- reaction Mo((CH3)3CN)2* → Mo(CH3C(CH2)(CH3)N)((CH3)3CN)* + H* on Mo/N-terminated β-Mo2N(001): rev-vdW-DF2 stretched C-H bond length in the TS geometry (bond breaking) 1.61 Å, absolute value of the transition-state imaginary frequency, frozen slab 1011 cm^-1, net adsorbate charge at the transition state from Bader analysis -1.16 e, E$_{ZPE}$(TS) − E$_{ZPE}$(IS) -0.16 eV
- CH$_2$CHO* dissociation to CHCHO* + H* at the (321) surface of molybdenum: rev-vdW-DF2 stretched C-H bond length in the TS geometry (bond breaking) 1.60 Å, absolute value of the transition-state imaginary frequency, frozen slab 1062 cm^-1, net adsorbate charge at the transition state from Bader analysis -1.27 e, E$_{ZPE}$(TS) − E$_{ZPE}$(IS) -0.14 eV
- CH$_2$CHCH* dissociation to CH$_2$CHC* + H* at the (111) surface of iridium: rev-vdW-DF2 stretched C-H bond length in the TS geometry (bond breaking) 1.50 Å, absolute value of the transition-state imaginary frequency, frozen slab 799 cm^-1, net adsorbate charge at the transition state from Bader analysis -0.35 e, E$_{ZPE}$(TS) − E$_{ZPE}$(IS) -0.12 eV
- CH$_3$C(CH$_2$)N* + O* → CH$_3$C(CH)N* + OH* on W(110): rev-vdW-DF2 stretched C-H bond length in the TS geometry (bond breaking) 1.51 Å, d$_{TS}$(H-O), forming bond 1.20 Å, absolute value of the transition-state imaginary frequency, frozen slab 1290 cm^-1, net adsorbate charge at the transition state from Bader analysis -2.15 e, E$_{ZPE}$(TS) − E$_{ZPE}$(IS) -0.10 eV
- CCHCHCHO* dissociation to CCHCHCO* + H* at the (10$\bar{1}$1) surface of ruthenium: rev-vdW-DF2 stretched C-H bond length in the TS geometry (bond breaking) 1.44 Å, absolute value of the transition-state imaginary frequency, frozen slab 679 cm^-1, net adsorbate charge at the transition state from Bader analysis -1.20 e, E$_{ZPE}$(TS) − E$_{ZPE}$(IS) -0.14 eV
- *CH$_2$ → *CH + *H on the N/Ti-terminated TiN(100) facet: rev-vdW-DF2 stretched C-H bond length in the TS geometry (bond breaking) 1.98 Å, absolute value of the transition-state imaginary frequency, frozen slab 509 cm^-1, net adsorbate charge at the transition state from Bader analysis -0.39 e, E$_{ZPE}$(TS) − E$_{ZPE}$(IS) -0.14 eV
- the reaction CH3CH* → CH3C* + H* on Al/Co-terminated CoAl(110): rev-vdW-DF2 stretched C-H bond length in the TS geometry (bond breaking) 1.40 Å, absolute value of the transition-state imaginary frequency, frozen slab 278 cm^-1, net adsorbate charge at the transition state from Bader analysis -0.66 e, E$_{ZPE}$(TS) − E$_{ZPE}$(IS) -0.04 eV
- *CHNH → *CNH + *H on the Co/Si-terminated CoSi(100) facet: rev-vdW-DF2 stretched C-H bond length in the TS geometry (bond breaking) 1.54 Å, absolute value of the transition-state imaginary frequency, frozen slab 538 cm^-1, net adsorbate charge at the transition state from Bader analysis -0.17 e, E$_{ZPE}$(TS) − E$_{ZPE}$(IS) -0.19 eV
- step with initial state CH* and final state C* + H* on Rh (211): rev-vdW-DF2 stretched C-H bond length in the TS geometry (bond breaking) 1.37 Å, absolute value of the transition-state imaginary frequency, frozen slab 504 cm^-1, net adsorbate charge at the transition state from Bader analysis -0.49 e, E$_{ZPE}$(TS) − E$_{ZPE}$(IS) -0.14 eV
- reaction cyclo[CH2CHCHCHCHCH]* → C6H6* + H* on Al-terminated Al3Ti(110): rev-vdW-DF2 stretched C-H bond length in the TS geometry (bond breaking) 1.55 Å, absolute value of the transition-state imaginary frequency, frozen slab 973 cm^-1, net adsorbate charge at the transition state from Bader analysis -0.65 e, E$_{ZPE}$(TS) − E$_{ZPE}$(IS) -0.20 eV
- reaction Ti(C6H6)2* → Ti(cyclo[CCHCHCHCHCH])(C6H6)* + H* on Al-terminated γ-TiAl(110): rev-vdW-DF2 (remark: the barrier may be too low, as DFT didn't follow the whole path) stretched C-H bond length in the TS geometry (bond breaking) 1.53 Å, absolute value of the transition-state imaginary frequency, frozen slab 866 cm^-1, net adsorbate charge at the transition state from Bader analysis -0.49 e, E$_{ZPE}$(TS) − E$_{ZPE}$(IS) -0.15 eV
- CH$_2$CO* + O* → CHCO* + OH* on Pt(111): rev-vdW-DF2 stretched C-H bond length in the TS geometry (bond breaking) 1.38 Å, d$_{TS}$(H-O), forming bond 1.23 Å, absolute value of the transition-state imaginary frequency, frozen slab 1311 cm^-1, net adsorbate charge at the transition state from Bader analysis -0.60 e, E$_{ZPE}$(TS) − E$_{ZPE}$(IS) -0.15 eV
- Ni(CH$_2$CHCH$_2$)$_2$(ads) → Ni(CH$_2$CHCH$_2$)(CH$_2$CCH$_2$)(ads) + H(ads) on Si-terminated NiSi$_2$(111): rev-vdW-DF2 (remark: the barrier may be too low, as DFT didn't follow the whole path) stretched C-H bond length in the TS geometry (bond breaking) 1.76 Å, absolute value of the transition-state imaginary frequency, frozen slab 784 cm^-1, net adsorbate charge at the transition state from Bader analysis -1.35 e, E$_{ZPE}$(TS) − E$_{ZPE}$(IS) -0.17 eV
- the reaction Ni(acac)* → Ni(CH3C(O)CHC(CH2)O)* + H* on Ni/Si-terminated NiSi(111), acac: acetylacetonate: rev-vdW-DF2 (remark: the barrier may be far too high, as the path may not begin at the reactant's lowest pose) stretched C-H bond length in the TS geometry (bond breaking) 1.69 Å, absolute value of the transition-state imaginary frequency, frozen slab 608 cm^-1, net adsorbate charge at the transition state from Bader analysis -1.68 e, E$_{ZPE}$(TS) − E$_{ZPE}$(IS) -0.14 eV
- the reaction CHCHCO* → CCHCO* + H* on Co(0001): rev-vdW-DF2 stretched C-H bond length in the TS geometry (bond breaking) 1.69 Å, absolute value of the transition-state imaginary frequency, frozen slab 734 cm^-1, net adsorbate charge at the transition state from Bader analysis -1.08 e, E$_{ZPE}$(TS) − E$_{ZPE}$(IS) -0.13 eV
- the reaction cyclo[C(CHCH3)CHCHCHCH]* → cyclo[C(CHCH2)CHCHCHCH]* + H* on Ru/Si-terminated CsCl-type RuSi(110): rev-vdW-DF2 stretched C-H bond length in the TS geometry (bond breaking) 1.68 Å, absolute value of the transition-state imaginary frequency, frozen slab 758 cm^-1, net adsorbate charge at the transition state from Bader analysis -0.40 e, E$_{ZPE}$(TS) − E$_{ZPE}$(IS) -0.15 eV
- splitting of cyclo[CCH$_2$CCHCHCHCHCH] into cyclo[CCCH$_2$CCHCHCHCH] and atomic hydrogen on silicon-terminated PtSi(011) (all species adsorbed, axes b < a < c): rev-vdW-DF2 stretched C-H bond length in the TS geometry (bond breaking) 1.70 Å, absolute value of the transition-state imaginary frequency, frozen slab 1114 cm^-1, net adsorbate charge at the transition state from Bader analysis -1.49 e, E$_{ZPE}$(TS) − E$_{ZPE}$(IS) -0.19 eV
- formation of CH$_2$C(O)CHCC* and H* from adsorbed CH$_2$C(O)CHCCH on (010)-oriented ScSi with Sc/Si surface termination (Miller indices for c < a < b): rev-vdW-DF2 stretched C-H bond length in the TS geometry (bond breaking) 1.78 Å, absolute value of the transition-state imaginary frequency, frozen slab 686 cm^-1, net adsorbate charge at the transition state from Bader analysis -3.01 e, E$_{ZPE}$(TS) − E$_{ZPE}$(IS) -0.18 eV
- reaction Mo(N(CH3)2)* → Mo(CH3NCH2)* + H* on Si-terminated Mo3Si(110): rev-vdW-DF2 (remark: the barrier may be too low, as DFT didn't follow the whole path) stretched C-H bond length in the TS geometry (bond breaking) 1.70 Å, absolute value of the transition-state imaginary frequency, frozen slab 808 cm^-1, net adsorbate charge at the transition state from Bader analysis 0.19 e, E$_{ZPE}$(TS) − E$_{ZPE}$(IS) -0.18 eV
- CH$_2$CHCHC(ads) → CHCHCHC(ads) + H(ads) on Si-terminated CoSi$_2$(111): rev-vdW-DF2 stretched C-H bond length in the TS geometry (bond breaking) 1.55 Å, absolute value of the transition-state imaginary frequency, frozen slab 892 cm^-1, net adsorbate charge at the transition state from Bader analysis -1.66 e, E$_{ZPE}$(TS) − E$_{ZPE}$(IS) -0.15 eV
- CH$_2$CHCH(a) → CHCHCH(a) + H(a) on the Si-terminated (112) face of the tetragonal polymorph of MoSi$_2$: rev-vdW-DF2 stretched C-H bond length in the TS geometry (bond breaking) 1.67 Å, absolute value of the transition-state imaginary frequency, frozen slab 839 cm^-1, net adsorbate charge at the transition state from Bader analysis -1.69 e, E$_{ZPE}$(TS) − E$_{ZPE}$(IS) -0.16 eV
- *CH$_2$CHCH → *CHCHCH + *H on the Al/Rh-terminated RhAl(110) facet: rev-vdW-DF2 stretched C-H bond length in the TS geometry (bond breaking) 1.70 Å, absolute value of the transition-state imaginary frequency, frozen slab 766 cm^-1, net adsorbate charge at the transition state from Bader analysis -1.30 e, E$_{ZPE}$(TS) − E$_{ZPE}$(IS) -0.13 eV
- the reaction CH3CH(O)CH2NCH2* → CH3CH(O)CH2NCH* + H* on Ni-terminated δ-Ni2Si(100) (axes b < a < c): rev-vdW-DF2 stretched C-H bond length in the TS geometry (bond breaking) 1.70 Å, absolute value of the transition-state imaginary frequency, frozen slab 812 cm^-1, net adsorbate charge at the transition state from Bader analysis -1.08 e, E$_{ZPE}$(TS) − E$_{ZPE}$(IS) -0.16 eV
- the reaction CH3CH2CH2CH3* → CH3CH2CH2CH2* + H* on Si-terminated ZrSi2(021) (axes c < a < b): rev-vdW-DF2 (remark: the barrier may be too low, as DFT didn't follow the whole path) stretched C-H bond length in the TS geometry (bond breaking) 1.76 Å, absolute value of the transition-state imaginary frequency, frozen slab 236 cm^-1, net adsorbate charge at the transition state from Bader analysis -0.82 e, E$_{ZPE}$(TS) − E$_{ZPE}$(IS) -0.16 eV